Calculated properties

At the DFT (r2SCAN) level, the Ag_i defect in rhombohedral lanthanum aluminum oxide (remark: the guest may have taken a host atom's site) shows a QTAIM charge of the Ag atom with the defect in the -1 charge state of -0.55 e.